Task: estimate the DFT (LDA) result for Ag2 Co3 Cu2 Rh1 (#1) (remark: doubtful: it includes the strain energy of another functional's geometry).
Answer: energy of mixing from Co2AgCu and Rh2AgCu in the Cm structure -7.602 meV/atom

Task: estimate the DFT (r2SCAN) result for Ag1 Co1 Cu1 Rh1 (#1) (remark: doubtful: it includes the strain energy of another functional's geometry).
Answer: energy of mixing from Co2AgCu and Rh2AgCu in the Cm structure -49.21 meV/atom

Q: What does DFT (LDA) give for CoRh3Ag2Cu2 (P1) (remark: doubtful: it includes the strain energy of another functional's geometry)?
A: The energy of mixing from Co2AgCu and Rh2AgCu in the Cm structure is -0.859 meV/atom.